With DFT (r2SCAN), we obtain for Ti$_{2}$ZnLa$_{2}$O$_{8}$ (space group P-4m2, #115) an electronic permittivity of 4.80, an ionic permittivity of 19.2, a refractive index of 2.19, a birefringence of 0.038, a reflectance below the gap of 0.139 and an electronic polarisability of 23.1 Å³ per formula unit.
Calculations on RhTeCl (space group C2/m) (at 600 K) with r2SCAN+rVV10 yield a lattice thermal conductivity of 4.3 W/(m K), an isotopically pure lattice thermal conductivity of 4.3 W/(m K), a lattice thermal conductivity in 100 nm grains of 3.3 W/(m K), a lattice thermal diffusivity of 2.4 mm²/s, an isochoric heat capacity of 1.75 MJ/(m³ K) and a heat capacity weighted anharmonic linewidth percent of frequency of 2.3.
With DFT (r2SCAN), we obtain for CaC6 (space group R-3m) a percent change of axes for 1 percent of volume (a) of 0.11 and a percent change of axes for 1 percent of volume (c) of 0.78.
Calculations on GaSr$_{2}$GeN (space group P2$_{1}$/m, #11) with DFT (r2SCAN) yield an electronic permittivity of 11.3, an ionic permittivity of 9.92, a refractive index of 3.37, a birefringence of 1.123, a reflectance below the gap of 0.294 and an electronic polarisability of 21.6 Å³ per formula unit.
Calculations on LiSi$_{2}$N$_{3}$ (space group Cmc2$_{1}$, #36) with DFT (r2SCAN) yield a mean longitudinal polar phonon of 109 meV.
With HSE06 + spin-orbit coupling, we obtain for Cd$_{3}$Mg$_{2}$TeS$_{4}$ (space group I-4m2, #119) a undoped conductivity over relaxation time (900 K) of 0.00021 ×10¹⁸ per Ω m s.
Calculations on InLuBa$_{2}$Se$_{5}$ (space group Cmc2$_{1}$, #36) with r2SCAN+rVV10 and r2SCAN yield a mean longitudinal polar phonon of 21 meV.
Calculations on Er$_{2}$Cs$_{3}$Br$_{9}$ (space group R-3c, #167) (for T = 300 K) with r2SCAN+rVV10 yield a lattice thermal conductivity within one 100 nm grain (a) of 0.27 W/(m K), a lattice thermal conductivity within one 100 nm grain (b) of 0.27 W/(m K) and a lattice thermal conductivity within one 100 nm grain (c) of 0.34 W/(m K).
Calculations on Sn$_{3}$Bi$_{2}$S$_{8}$ (space group C2/m, #12) with r2SCAN+rVV10 (remark: has imaginary modes; without LO-TO splitting) yield a top optical phonon of 330 cm-1.
Calculations on BiBa$_{4}$PO (space group I4mm, #107) with r2SCAN + spin-orbit coupling (remark: The undoped crystal's own electrons and holes change the coefficient by 10 μV/K or more up to 10¹⁸ per cm³ at 600 K and up to 10¹⁹ at 900 K, and the second set's often at heavier doping and lower temperature too. Those values hang on the gap, and on giving electrons and holes the same relaxation time. r2SCAN usually makes a gap too narrow. HSE06 gives these bands a gap of 0.69 eV) yield a undoped conductivity over relaxation time (a, 300 K) of 7.7e-05 ×10¹⁸ per Ω m s, a undoped conductivity over relaxation time (a, 600 K) of 0.028 ×10¹⁸ per Ω m s, a undoped conductivity over relaxation time (a, 900 K) of 0.26 ×10¹⁸ per Ω m s, a undoped conductivity over relaxation time (c, 300 K) of 1.2e-05 ×10¹⁸ per Ω m s, a undoped conductivity over relaxation time (c, 600 K) of 0.0043 ×10¹⁸ per Ω m s and a undoped conductivity over relaxation time (c, 900 K) of 0.034 ×10¹⁸ per Ω m s.
Calculations on Mn2FeWO6 (space group P1) with r2SCAN+U yield an isochoric specific heat at 298 K of 0.443 J/(g K).
Calculations on α-MgCl2 (space group R-3m) (at 300 K) with r2SCAN+rVV10 yield a lattice thermal conductivity of 7.5 W/(m K), an isotopically pure lattice thermal conductivity of 7.6 W/(m K), a lattice thermal conductivity in 100 nm grains of 5.7 W/(m K), a lattice thermal diffusivity of 4.4 mm²/s, an isochoric heat capacity of 1.71 MJ/(m³ K) and a heat capacity weighted anharmonic linewidth percent of frequency of 2.1.